Fe3VO6 [Pna21], transition: Curie / r2SCAN+U fit to orders / Curie-Weiss temperature by the fit to orders -1098 K